Compound & Symmetry & Case & Functional & Remark & Result \\
\hline
TiTaW2Mo4 & R-3m, no. 166 & - & PET-OMat-S (machine-learned potential) & - & shear modulus (Hill average) 83.67 GPa; Young's modulus (Hill average) 224.6 GPa; elastic constant C11 346.3 GPa; elastic constant C12 179.1 GPa; elastic constant C13 186.5 GPa; elastic constant C33 340.7 GPa \\
HfNb2Mo8 & C2/m & (001) surface, 20.6 Å film & hybrid DFT (HSE06) & doubtful: it includes the strain energy of another functional's geometry & surface energy 3.30 J/m² \\
Cs2PbCl2Br2 & I4/mmm & (100) surface, 11.2 Å film & HISS & - & calculated smallest direct gap 4.326 eV \\
HfZr4Zn & P4/mmm & (110) surface, 8.9 Å film & SOGGA & - & work function 3.96 eV \\